* the aqueous cleavage of the Si-Si bond of Si(SiH3)(OH)2-SiH3 (a cluster model of silicon) by H2F3⁻, 3 further explicit waters, etchant at 1 mol/L, associative path: r2SCAN-D4/SMD//B3LYP-D4 (remark: this method missed its lab check) Gibbs free energy of the reactant complex relative to the separated reactants at 25 °C 1.7 kJ/mol, G(TS1) − ΣG(isolated reactants) at 25 °C (Si–F bond formation and 3 H transfers) 35.1 kJ/mol, relative Gibbs energy of the intermediate adduct (25 °C, separated reactants taken as zero) 22.3 kJ/mol, G(TS2) − G(separated reactants) for Si–Si breaking with 4 H transfers at 25 °C 44.5 kJ/mol, free energy of the product complex with respect to the isolated reactants at 25 °C -114.8 kJ/mol
* HF-induced Ge–H bond rupture in GeH₃-H in aqueous media, 3 more waters included explicitly, 1 mol dm⁻³ etchant, proceeds directly with no adduct: PBE0-D3(BJ)/SMD//B3LYP-D4 (remark: this method missed its lab check) Gibbs free energy of the reactant complex relative to the separated reactants at 25 °C 23.5 kJ/mol, free energy barrier measured from the isolated reactants at 25 °C for forming Ge–F and breaking Ge–H with 4 H transfers 136.0 kJ/mol, free energy of the product complex with respect to the isolated reactants at 25 °C 27.1 kJ/mol
* the aqueous cleavage of the Si-C bond of Si(OSiH3)3-CH3 (a cluster model of a low-k organosilicate) by two HF, 3 further explicit waters, etchant at 1 mol/L, its parts already together, associative path: ωB97M-V/SMD//B3LYP-D4 (remark: this method missed its lab check) Gibbs free energy of the reactant complex relative to the separated reactants at 25 °C 35.5 kJ/mol, ΔG at 25 °C from the separated reactants to the first transition state (Si–F bond formation with hydrogen transfer) 81.8 kJ/mol, relative Gibbs energy of the intermediate adduct (25 °C, separated reactants taken as zero) 71.7 kJ/mol, second transition-state free energy at 25 °C for silicon–carbon bond cleavage with 2 hydrogen transfers, referenced to infinitely separated reactants 177.0 kJ/mol, free energy of the product complex with respect to the isolated reactants at 25 °C -67.1 kJ/mol
* aqueous reaction Si(NHSiH₃)₂(OH)-OSiH₃ + H₃O⁺ (acid hydrolysis of the Si-O bond, silicon oxynitride cluster model), 3 extra explicit H2O, [etchant] = 1 M, associative pathway: LC-ωPBE-D3(BJ)/SMD//B3LYP-D4 (remark: this method missed its lab check) Gibbs free energy of the reactant complex relative to the separated reactants at 25 °C 25.9 kJ/mol, Gibbs energy of activation Δ‡G for TS1 measured from the isolated reactants (formation of the Si-O bond, 25 °C) 53.1 kJ/mol, Gibbs free energy of the first intermediate (adduct) relative to the separated reactants at 25 °C 28.9 kJ/mol, Gibbs free energy of TS2 (3 H transfers) relative to the separated reactants at 25 °C 58.8 kJ/mol, second-intermediate free energy referenced to the free reactants (adduct, 25 °C) 1.4 kJ/mol, ΔG(TS3, Si–O formation) vs. separated reactants at 25 °C 46.2 kJ/mol
* the aqueous oxidation of the Ge-Si bond of GeH(SiH3)(OH)-SiH3 (a cluster model of SiGe) by H2O2, 3 further explicit waters, etchant at 1 mol/L, multistep oxidation: PBE0-D3(BJ)/SMD//B3LYP-D4 (remark: this method missed its lab check) Gibbs free energy of the reactant complex relative to the separated reactants at 25 °C 14.9 kJ/mol, G(TS1) − ΣG(isolated reactants) at 25 °C (Si–O bond formation and 2 H transfers) 74.5 kJ/mol, G(INT1) − G(separated reactants) at 25 °C with the bond intact 61.9 kJ/mol, G(TS2) − G(separated reactants) for the Ge–Si bond-breaking step at 25 °C 85.4 kJ/mol, Gibbs free energy of the second intermediate (bond cleaved, nothing in its place) relative to the separated reactants at 25 °C 59.2 kJ/mol, Gibbs energy of the third transition state relative to the separated reactants (Ge-O forms and O-O breaks, 25 °C) 87.4 kJ/mol
* aqueous cleavage of the Si-N bond of Si(OPO(OH)2)(OH)2-NHSiH3 (a cluster model of nitride in phosphoric acid) by water (helped by H3PO4), 3 extra explicit H2O, [etchant] = 1 M, associative pathway: PBE0-D3(BJ)/SMD//B3LYP-D4 (remark: this method missed its lab check) Gibbs free energy of the reactant complex relative to the separated reactants at 25 °C -17.3 kJ/mol, Gibbs energy of activation Δ‡G for TS1 measured from the isolated reactants (formation of the Si-O bond, 25 °C) 9.1 kJ/mol, Gibbs free energy of the first intermediate (adduct) relative to the separated reactants at 25 °C -9.6 kJ/mol, second-intermediate free energy referenced to the free reactants (adduct, 25 °C) -14.0 kJ/mol, free energy at 25 °C of the third activated complex (cleavage of the Si-N bond) with the separated reactants taken as zero -3.1 kJ/mol, free energy of the product complex with respect to the isolated reactants at 25 °C -78.0 kJ/mol
* the aqueous oxidation of the Si-Si bond of SiH2(OH)-SiH2PH2 (a cluster model of phosphorus-doped silicon) by H2O2, 3 further explicit waters, etchant at 1 mol/L, multistep oxidation: DLPNO-CCSD(T)/CBS//B3LYP-D4 plus ωB97M-V/SMD solvation (remark: this method missed its lab check) Gibbs free energy of the reactant complex relative to the separated reactants at 25 °C 30.0 kJ/mol, Gibbs free energy of the first intermediate (adduct) relative to the separated reactants at 25 °C 90.1 kJ/mol, Gibbs free energy of TS2 (2 H transfers) relative to the separated reactants at 25 °C 95.8 kJ/mol, second-intermediate free energy referenced to the free reactants (adduct, 25 °C) 48.5 kJ/mol, Gibbs energy of the third transition state relative to the separated reactants (Si-O forms, Si-Si breaks, O-O breaks and 3 H transfers, 25 °C) 88.6 kJ/mol, free energy of the product complex with respect to the isolated reactants at 25 °C -523.0 kJ/mol
* cleavage of the Si–N bond of the silicon nitride cluster model Si(OH)₃-NHSiH₃ by HCl in aqueous solution, 1 M pre-complexed etchant, +3 explicit H2O, associative route: ωB97M-V/C-PCM//B3LYP-D4 (remark: this method missed its lab check) Gibbs free energy of the reactant complex relative to the separated reactants at 25 °C -5.4 kJ/mol, Gibbs energy of activation Δ‡G for TS1 measured from the isolated reactants (formation of the Si-Cl bond, 25 °C) 24.4 kJ/mol, relative Gibbs energy of the intermediate adduct (25 °C, separated reactants taken as zero) 20.7 kJ/mol, G(TS2) − G(separated reactants) for the Si–N bond-breaking step at 25 °C 42.6 kJ/mol, free energy of the product complex with respect to the isolated reactants at 25 °C 5.3 kJ/mol
* F⁻-mediated splitting of Si(OSiH₃)₂Cl-OSiH₃ (SiO₂ model cluster) at its Si–O bond under aqueous conditions, 3 extra explicit H2O, [etchant] = 1 M, associative pathway: ωB97M-V/C-PCM//B3LYP-D4 (remark: this method missed its lab check) Gibbs free energy of the reactant complex relative to the separated reactants at 25 °C 38.1 kJ/mol, Gibbs energy of activation Δ‡G for TS1 measured from the isolated reactants (formation of the Si-F bond, 25 °C) 34.4 kJ/mol, relative Gibbs energy of the intermediate adduct (25 °C, separated reactants taken as zero) -9.8 kJ/mol, G(TS2) − G(separated reactants) for the Si–O bond-breaking step at 25 °C 88.5 kJ/mol, free energy of the product complex with respect to the isolated reactants at 25 °C 5.3 kJ/mol
* cleavage of the Si–O bond by HF in water for the Si(OH)₂F-OSi(OH)₃ cluster model of SiO₂, 3 extra explicit H2O, [etchant] = 1 M, associative pathway: ωB97M-V/SMD//B3LYP-D4 (remark: this method missed its lab check) Gibbs free energy of the reactant complex relative to the separated reactants at 25 °C 11.6 kJ/mol, Gibbs energy of activation Δ‡G for TS1 measured from the isolated reactants (formation of the Si-F bond, 25 °C) 37.1 kJ/mol, Gibbs free energy of the first intermediate (adduct) relative to the separated reactants at 25 °C 16.1 kJ/mol, Gibbs free energy of the second transition state (H transfer) relative to the separated reactants at 25 °C 33.9 kJ/mol, second-intermediate free energy referenced to the free reactants (adduct, 25 °C) 32.2 kJ/mol, free energy at 25 °C of the third activated complex (cleavage of the Si-O bond) with the separated reactants taken as zero 34.5 kJ/mol
* silicon–hydrogen bond hydrolysis in Si(OH)F₂-H by liquid water, associative mechanism, in pure water, 3 extra water molecules treated explicitly: r2SCAN-D4/SMD//B3LYP-D4 (remark: this method missed its lab check) Gibbs free energy of the reactant complex relative to the separated reactants at 25 °C 9.2 kJ/mol, Gibbs energy of activation Δ‡G for TS1 measured from the isolated reactants (formation of the Si-O bond, 25 °C) 21.0 kJ/mol, relative Gibbs energy of the intermediate adduct (25 °C, separated reactants taken as zero) 15.7 kJ/mol, free-energy change at 25 °C on going from the separated reactants to the second transition state (in which Si–H breaks and 3 H transfers occur) 52.9 kJ/mol, free energy of the product complex with respect to the isolated reactants at 25 °C -88.9 kJ/mol
* Si–C cleavage reaction Si(OSiH₃)₃–CH₃ + H2O in aqueous solution (ethylenediamine-assisted, cluster model of low-k OSG), 3 extra explicit H2O, [etchant] = 1 M, associative pathway: PBE0-D3(BJ)/SMD//B3LYP-D4 (remark: this method missed its lab check) Gibbs free energy of the reactant complex relative to the separated reactants at 25 °C 27.9 kJ/mol, ΔG at 25 °C from the separated reactants to the first transition state (Si–O bond formation with hydrogen transfer) 75.2 kJ/mol, relative Gibbs energy of the intermediate adduct (25 °C, separated reactants taken as zero) 55.0 kJ/mol, ΔG_TS2 relative to the free reactants (Si-C breaking with H transfer, T = 25 °C) 153.7 kJ/mol, free energy of the product complex with respect to the isolated reactants at 25 °C -72.2 kJ/mol
* aqueous cleavage of the Si-O bond of Si(OH)2-O in the ring Si(OH)2O(SiH2O)4 (a cluster model of SiO2) by H3PO4, 3 extra explicit H2O, [etchant] = 1 M, associative pathway: ωB97M-V/SMD//B3LYP-D4 (remark: this method missed its lab check) Gibbs free energy of the reactant complex relative to the separated reactants at 25 °C 6.8 kJ/mol, Gibbs free energy of the first intermediate (adduct) relative to the separated reactants at 25 °C 53.5 kJ/mol, Gibbs free energy of the second transition state (H transfer) relative to the separated reactants at 25 °C 64.5 kJ/mol, second-intermediate free energy referenced to the free reactants (adduct, 25 °C) 57.0 kJ/mol, free energy at 25 °C of the third activated complex (cleavage of the Si-O bond) with the separated reactants taken as zero 60.1 kJ/mol, free energy of the product complex with respect to the isolated reactants at 25 °C 20.5 kJ/mol
* Si–H bond oxidation by peracetic acid (PAA) in water for the Si(GeH₃)₂(SiH₃)-H cluster model of SiGe, 3 additional explicit water molecules, 1 M etchant, single-step oxidation: LC-ωPBE-D3(BJ)/SMD//B3LYP-D4 (remark: this method missed its lab check) Gibbs free energy of the reactant complex relative to the separated reactants at 25 °C 19.3 kJ/mol, Gibbs energy of the transition state relative to the separated reactants (Si-O forms, H-O forms, Si-H breaks, O-O breaks and H transfer, 25 °C) 159.1 kJ/mol, free energy of the product complex with respect to the isolated reactants at 25 °C -383.2 kJ/mol
* the aqueous cleavage of the Ga-Sb bond of Ga(OH)2(H2O)-SbH2 (a cluster model of GaSb) by OH⁻, 3 further explicit waters, etchant at 1 mol/L, hydrolysis: ωB97M-V/SMD//B3LYP-D4 (remark: this method missed its lab check; includes the metal's uptake of water; the metal may hold too few waters) Gibbs free energy of the reactant complex relative to the separated reactants at 25 °C -47.8 kJ/mol, ΔG‡ of the first step (concerted Ga–O formation and Ga–Sb cleavage) measured from the separated reactants at 25 °C 27.8 kJ/mol, Gibbs energy of the intermediate relative to the separated reactants (with the bond broken and no new group other than water on the metal, 25 °C) 14.4 kJ/mol, Gibbs free energy of the second transition state (H transfer) relative to the separated reactants at 25 °C 28.2 kJ/mol, free energy of the product complex with respect to the isolated reactants at 25 °C -45.7 kJ/mol
* aqueous-phase scission of the gallium–arsenic bond in GaCl₂(H₂O)-AsH₂ (a molecular model for GaAs) by the OH⁻ ion, 3 extra explicit H2O, [etchant] = 1 M, hydrolysis pathway: ωB97M-V/C-PCM//B3LYP-D4 (remark: this method missed its lab check; includes the metal's uptake of water; the metal may hold too few waters) Gibbs free energy of the reactant complex relative to the separated reactants at 25 °C -79.3 kJ/mol, Gibbs energy of the first transition state relative to the separated reactants (Ga-As breaks, 25 °C) 18.9 kJ/mol, Gibbs energy of the intermediate relative to the separated reactants (with the bond broken and no new group other than water on the metal, 25 °C) 1.8 kJ/mol, free energy of the product complex with respect to the isolated reactants at 25 °C -70.0 kJ/mol
* the aqueous cleavage of the Si-H bond of Si(OH)2F-H by F⁻, 3 further explicit waters, etchant at 1 mol/L, associative path: r2SCAN-D4/SMD//B3LYP-D4 (remark: this method missed its lab check) Gibbs free energy of the reactant complex relative to the separated reactants at 25 °C -0.6 kJ/mol, Gibbs energy of activation Δ‡G for TS1 measured from the isolated reactants (formation of the Si-F bond, 25 °C) 11.4 kJ/mol, Gibbs free energy of the first intermediate (adduct) relative to the separated reactants at 25 °C -3.3 kJ/mol, G(TS2) − G(separated reactants) for the Si–H bond-breaking step at 25 °C 56.9 kJ/mol, Gibbs free energy of the second intermediate (bond cleaved, new group on the central atom) relative to the separated reactants at 25 °C 39.3 kJ/mol, relative free energy of TS3 (2 H transfers, 25 °C, isolated reactants = 0) 34.1 kJ/mol
* aqueous cleavage of the Si-H bond of Si(OSiH3)3-H (a cluster model of silicon's native oxide) by acid hydrolysis with H3O⁺, 3 extra explicit H2O, [etchant] = 1 M, associative pathway: r2SCAN-D4/SMD//B3LYP-D4 (remark: this method missed its lab check; probably too high, as the hydronium must stay beside the bond) Gibbs free energy of the reactant complex relative to the separated reactants at 25 °C 38.4 kJ/mol, Gibbs energy of activation Δ‡G for TS1 measured from the isolated reactants (formation of the Si-O bond, 25 °C) 97.9 kJ/mol, relative Gibbs energy of the intermediate adduct (25 °C, separated reactants taken as zero) 93.7 kJ/mol, free-energy change at 25 °C on going from the separated reactants to the second transition state (in which Si–H breaks and 2 H transfers occur) 119.1 kJ/mol, free energy of the product complex with respect to the isolated reactants at 25 °C -43.8 kJ/mol
* the aqueous cleavage of the Si-N bond of Si(OH)3-N(SiH3)2 (a cluster model of silicon nitride) by water (helped by NH4⁺), 3 further explicit waters, etchant at 1 mol/L, associative path: r2SCAN-D4/SMD//B3LYP-D4 (remark: this method missed its lab check) Gibbs free energy of the reactant complex relative to the separated reactants at 25 °C 14.4 kJ/mol, ΔG at 25 °C from the separated reactants to the first transition state (Si–O bond formation with hydrogen transfer) 87.3 kJ/mol, relative Gibbs energy of the intermediate adduct (25 °C, separated reactants taken as zero) 87.2 kJ/mol, free energy of the product complex with respect to the isolated reactants at 25 °C -7.8 kJ/mol
* the aqueous cleavage of the Si-O bond of Si(NHSiH3)(OSiH3)(OH)-OSiH3 (a cluster model of silicon oxynitride) by acid hydrolysis with H3O⁺, 3 further explicit waters, etchant at 1 mol/L, associative path: PBE0-D3(BJ)/SMD//B3LYP-D4 (remark: this method missed its lab check) Gibbs free energy of the reactant complex relative to the separated reactants at 25 °C 24.0 kJ/mol, Gibbs energy of activation Δ‡G for TS1 measured from the isolated reactants (formation of the Si-O bond, 25 °C) 52.1 kJ/mol, Gibbs free energy of the first intermediate (adduct) relative to the separated reactants at 25 °C 32.5 kJ/mol, second-intermediate free energy referenced to the free reactants (adduct, 25 °C) 39.7 kJ/mol, relative Gibbs energy of the third transition state (hydrogen transfer, 25 °C, separated reactants = 0) 49.2 kJ/mol, Int3 adduct free energy vs. free reactants (25 °C) 51.4 kJ/mol
* the aqueous oxidation of the Si-Ge bond of Si(GeH3)(OH)2-GeH3 (a cluster model of SiGe) by H2SO5, 3 further explicit waters, etchant at 1 mol/L, its parts already together, one-step oxidation: ωB97M-V/C-PCM//B3LYP-D4 (remark: this method missed its lab check) Gibbs free energy of the reactant complex relative to the separated reactants at 25 °C 11.6 kJ/mol, free energy of the product complex with respect to the isolated reactants at 25 °C -467.1 kJ/mol
* aqueous oxidation of the Si-As bond of SiH2(OH)-AsH2 (a cluster model of arsenic-doped silicon) by HO2⁻, with 3 extra water molecules treated explicitly, 1 mol L⁻¹ etchant, oxidation via a multistep mechanism: PBE0-D3(BJ)/SMD//B3LYP-D4 (remark: this method missed its lab check) Gibbs free energy of the reactant complex relative to the separated reactants at 25 °C -15.6 kJ/mol, Gibbs energy of activation Δ‡G for TS1 measured from the isolated reactants (formation of the Si-O bond, 25 °C) 26.3 kJ/mol, relative Gibbs energy of the intermediate adduct (25 °C, separated reactants taken as zero) -4.0 kJ/mol, G_rel of TS2 (As–O formation, Si–As and O–O scission, H-transfer, 25 °C, zero at isolated reactants) 19.3 kJ/mol, free energy of the product complex with respect to the isolated reactants at 25 °C -369.3 kJ/mol
* the aqueous cleavage of the Si-O bond of Si(OSiH3)2F-OSiH3 (a cluster model of SiO2) by HO2⁻ (keeping its O-O bond), 3 further explicit waters, etchant at 1 mol/L, associative path: PBE0-D3(BJ)/SMD//B3LYP-D4 (remark: this method missed its lab check) Gibbs free energy of the reactant complex relative to the separated reactants at 25 °C 27.9 kJ/mol, Gibbs energy of activation Δ‡G for TS1 measured from the isolated reactants (formation of the Si-O bond, 25 °C) 36.5 kJ/mol, relative Gibbs energy of the intermediate adduct (25 °C, separated reactants taken as zero) -8.5 kJ/mol, ΔG(separated reactants → TS2) for Si–O bond cleavage with transfer of hydrogen at 25 °C 50.0 kJ/mol, free energy of the product complex with respect to the isolated reactants at 25 °C -3.1 kJ/mol
* aqueous cleavage of the Si-O bond of Si(OH)2-O in the ring Si(OH)2O(Si(OH)2O) (a cluster model of strained SiO2) by H3PO4, 3 extra explicit H2O, [etchant] = 1 M, associative pathway: r2SCAN-D4/SMD//B3LYP-D4 (remark: this method missed its lab check) Gibbs free energy of the reactant complex relative to the separated reactants at 25 °C 4.5 kJ/mol, Gibbs free energy of the first intermediate (adduct) relative to the separated reactants at 25 °C -8.1 kJ/mol, Gibbs free energy of the second transition state (H transfer) relative to the separated reactants at 25 °C -4.8 kJ/mol, second-intermediate free energy referenced to the free reactants (adduct, 25 °C) 1.5 kJ/mol, relative Gibbs energy of transition state 3 (Si-O cleavage and 3 H transfers, separated reactants = 0, 25 °C) 1.9 kJ/mol, free energy of the product complex with respect to the isolated reactants at 25 °C -80.1 kJ/mol